BaPdCl4 [Pbcn], Cu replacing Pd, substituted fraction x = 1/4 by PBEsol+SOC → M_tot per cell 1.002 Bohr magnetons, maximum site-projected spin moment 0.471 Bohr magnetons, max. abs. orbital moment on a single atom 0.075 Bohr magnetons
MgCu2SiS2TeSe [Cm] by HSE12 → excess enthalpy over a mechanical mixture of Fmm2 MgCu2SiS2Se2 and Fmm2 MgCu2SiS2Te2 3.032 meV per atom
Zr4Se3S [I4mm] by hybrid DFT (HSE06) → calculated band gap 0.00 eV
Ca2RhIn3(10-10) slab [P6_3/mmc], film 15.3 angstroms in thickness by hybrid DFT (HSE06) → E_vac − EF 3.23 eV
La2IrNi4Sb3 [P-4m2] by SOGGA → N(E) within ~0.4 eV of EF 0.882 states/eV per atom
MgSnS2 [Pmmm], neutral S vacancy (next to 6 Mg), supercell size: 24 atoms by DFT (r2SCAN) → N(E) within ~0.4 eV of EF 0.069 states/eV per atom
LuY2Co9 [R-3m] by DFT (r2SCAN) → volume 14.5 Å3/atom
Y2Zr2O7 [C2/m], (010) surface, 4.7 Å film by HSE12 → electron affinity 1.43 eV